First-principles data

## Cd1 Se3 Te1 Zn3 (Pm, #6)
DFT-PBEsol results
energy of formation: -0.6 eV/atom

## HgZn3S3Te (R3m)
PET-MAD-S 1.6+D3(BJ) (machine-learned potential) results
energy of formation: -0.7 eV/atom

## C6 Nb3 Ta2 V1 (P3m1, #156)
SCAN results
remark: doubtful: it includes the strain energy of another functional's geometry
energy of formation: -0.6 eV/atom

## Ba2Cu (P-3m1)
hybrid DFT (HSE06) results
energy of formation: 0.0 eV/atom

## HfTi3P4 (Pm-3m)
r²SCAN+rVV10+SOC results
energy of formation: -1.3 eV/atom

## Al2 Ga1 N5 Sc2 (C2, #5)
optPBE-vdW results
energy of formation: -1.4 eV/atom

## Mg1 O4 Ru1 (P2/c, #13)
hybrid DFT (HSE06) results
energy of formation: -1.3 eV/atom

## B1 Mg2 O1 Sc6 (Fm-3m, #225)
MS0 results
energy of formation: -0.7 eV/atom

## beta-SrGeP2O8
r²SCAN+D3(BJ) results
energy of formation: -2.6 eV/atom

## Cu2AlInSeSTe2 (P1)
DFT (r2SCAN) results
energy of formation: -0.5 eV/atom

## Ni2 V1 (Cmcm, #63)
AM05 results
remark: doubtful: it includes the strain energy of another functional's geometry
energy of formation: -0.2 eV/atom

## Ba6 Ge1 O8 (Fm-3m, #225)
DFT-PBEsol results
remark: doubtful: two programs disagree under PBEsol
energy of formation: -2.4 eV/atom

## BiInF6 (R-3)
DFT (r2SCAN) results
energy of formation: -2.7 eV/atom

## Al3 Pt1 Rh1 Ru1 (Amm2, #38)
hybrid DFT (HSE06) results
energy of formation: -1.2 eV/atom

## Ta2VFeCo2 (C2/m)
rVV10 results
remark: doubtful: it includes the strain energy of another functional's geometry
energy of formation: -0.3 eV/atom

## CaSrSTe (R3m)
rVV10 results
energy of formation: -2.0 eV/atom

## Ca2 Ga1 Ir1 N1 (P4/mmm, #123)
hybrid DFT (HSE06) results
energy of formation: -0.5 eV/atom

## F2 Se1 Th1 (Pmmn, #59)
MS0 results
energy of formation: -3.2 eV/atom

## Ru4GeSi (P4/mmm)
DFT (r2SCAN) results
energy of formation: 0.1 eV/atom

## Ag3 Br2 K1 Li1 N1 (R3m, #160)
PET-OMat-S (machine-learned potential) results
energy of formation: -0.3 eV/atom

## Ag1 Pt2 Y2 (Immm, #71)
DFT (r2SCAN) results
energy of formation: -1.0 eV/atom

## Ti2SSe3 (C2/m)
rVV10 results
energy of formation: -1.2 eV/atom

## Al5 Ga2 Sb7 (R3m, #160)
AM05 results
remark: doubtful: it includes the strain energy of another functional's geometry
energy of formation: -0.1 eV/atom

## ordered NbMo2.5W0.5 (I4/mmm, #139)
hybrid DFT (HSE06) results
energy of formation: -0.1 eV/atom